Computed values

We ran r2SCAN on Zr2CS in R3m and found that its PDOS(E$_{F}$) of zirconium 4d orbitals per eV per atom of Zr is 0.13, its PDOS(E$_{F}$) of carbon 2p orbitals per eV per atom of C is 0.015 and its PDOS(E$_{F}$) of sulfur 3p orbitals per eV per atom of S is 0.014.